{"compound": "[Ge(C₄H₄O₆)(OH)₂(H₂O)](aq)", "system": "trigonal bipyramidal, singlet, ligand bound by 1 alcohol O and 1 carboxyl O, protonated at alcohol O and carboxyl O; ligand, in any protonation state: L-tartrate", "method": "B3LYP-D4/C-PCM with 12 explicit outer waters", "mean bond length from Ge to the ligand's alcohol O [Å]": 1.803, "avg. d(Ge–O_carboxyl) [Å]": 1.935, "mean Ge–O(hydroxo) distance [Å]": 1.785, "d_avg(Ge–OH₂) [Å]": 1.975, "number of H-bonds donated by the solute to the outer waters": 4, "number of HOH···solute hydrogen bonds from the outer waters": 7}